When Au₃C₁₀PdZr₁₁ (P3̄) is calculated with DFT (r2SCAN), the computed band gap is 0.0 eV.
When Cu₃HfLiS₄ (P4̄3m) is calculated with hybrid DFT (HSE06), the computed band gap is 3.2 eV.
When AgIn₃Se₃Te₂ (P1) is calculated with G0W0 with spin-orbit coupling, the computed band gap is 1.2 eV.
We ran DFT (r2SCAN) on BaMg₃Te₅Zn (P2₁3) and found that its computed band gap is 2.5 eV.
We ran DD-RSH-CAM with spin-orbit coupling on InNaSe₆SnTe (C2) and found that its computed band gap is 1.3 eV.
When N₃₁PPm₃₂ (Cm) is calculated with hybrid DFT (HSE06) (remark: 4f levels left out), the computed band gap is 0.7 eV.
We ran hybrid DFT (HSE06) on O₈RbU₂Y (R3̄m) and found that its computed band gap is 3.6 eV.
We ran hybrid DFT (HSE06) on Na3Lu4YAg2O10 (R-3m) and found that its computed band gap is 4.0 eV.
We ran an optimally tuned hybrid with spin-orbit coupling on delafossite CuO₂Y (R3̄m) and found that its computed band gap is 4.6 eV. In experiments on CuO2Y (phase not stated), the optical gap is 3.5 eV.
When As₂Os₂SeTe (P2₁) is calculated with r²SCAN+rVV10, the computed band gap is 0.8 eV.
We ran hybrid DFT (HSE06) on Bi2Mg10Te7 (Imm2) and found that its computed band gap is 2.1 eV.
When In₄S₃ (Pnnm) (start: r²SCAN) is calculated with GW (G0W0@r²SCAN), the computed band gap is 1.3 eV.